DFT results

Q: What does DFT (PBE) give for In<sub>4</sub>AlP<sub>5</sub> (Imm2) (8 GPa)?
A: The first-shell P bond distance (max.) is 2.502 Å and the volume change is -9.414 %.

Q: What does SevenNet-l3i5 (machine-learned potential) give for Cu<sub>2</sub>GeO<sub>4</sub> (I-42m) (remark: doubtful: it relaxed to a cell whose proportions differ from the given one's by over 8%)?
A: The cell volume per atom is 12 Å3/atom.

Task: estimate the DFT (PBE) result for Sr<sub>2</sub>RuNbO<sub>6</sub> (P4/mmm) (ε_[110] = +1%, uniaxial).
Answer: density of states N(E) averaged over approximately E<sub>F</sub> ± 0.2 eV 0.247 states/eV per atom, max. atomic spin moment m<sub>s</sub> 0.885 μ_B, energy difference ΔE with respect to the unstrained lattice 0.718 meV atom⁻¹ and uniaxial stress σ (positive in tension) 1.975 GPa

Task: estimate the DFT (PBEsol) result for Mg<sub>3</sub>ZnSn<sub>2</sub>O<sub>8</sub> (R-3m) (ε_[0001] = -0.8%, uniaxial).
Answer: average electron effective mass 0.24 m_e